{"formula": "Mn2PtS6", "sg": "C2/m", "xc": "r²SCAN+rVV10", "E_hull [meV per atom]": 20, "cohesive energy Ec [eV atom⁻¹]": 4.16, "crystal density [g/cm3]": 4.80, "ΔHf (incl. SOC) [eV atom⁻¹]": -0.663}
{"formula": "ordered Cs0.75K0.25Br", "sg": "Cmmm", "xc": "r²SCAN+rVV10", "E_hull [meV per atom]": 46, "cohesive energy Ec [eV atom⁻¹]": 3.14, "crystal density [g/cm3]": 3.56}